InScSe3 (space group R3m, no. 160)
functional: r2SCAN+rVV10
magnetic moment per atom: 0.00 μB per atom

LaCo4 (space group I4/mmm)
functional: r2SCAN meta-GGA
magnetic moment per atom: 1.33 μB per atom

VWC2 (space group R3m)
functional: r2SCAN meta-GGA
magnetic moment per atom: 0.00 μB per atom

BO4V (space group I4_1/amd, no. 141)
functional: DFT (PBE)
magnetic moment per atom: 0.00 μB per atom

CaF8HfLi2 (space group I-4, no. 82)
functional: HSE06 hybrid DFT
magnetic moment per atom: 0.00 μB per atom

body-centered cubic P
functional: r2SCAN+rVV10
magnetic moment per atom: 0.00 μB per atom

Ca2O6SrTe (space group Pc, no. 7)
functional: r2SCAN meta-GGA
magnetic moment per atom: 0.00 μB per atom

Co3SiW2 (space group P6_3/mmc, no. 194)
functional: r2SCAN meta-GGA
remark: the magnetic order is undecided
magnetic moment per atom: 0.13 μB per atom